Simulation summary

crystal; symmetry; system; functional; result
Co2Ag2Cu; R3m; (11-20) surface, 5.3 Å film; PBEsol; "density of states within about 0.2 eV of the Fermi level 0.984 states/eV per atom; largest spin moment on one atom 1.895 μB"
MoW₇N₈; Imm2, No. 44; -; PET-OMat-S (machine-learned potential); energy of formation -0.30 eV/atom